compound & symmetry & system & theory & surface formation energy [J m⁻²] \\
\hline
CsNbTeO$_{6}$ & #149 & (11$\bar{2}$2) surface & r2SCAN meta-GGA & 0.46 \\
Hf$_{3}$N$_{4}$ & #62 & (001) surface & r2SCAN meta-GGA & 1.53 \\
ScHgB & #166 & (0001) surface & r2SCAN meta-GGA & 0.72 \\
YNi2Si2 & I4/mmm & (112) surface, no spin & r2SCAN meta-GGA & 1.81 \\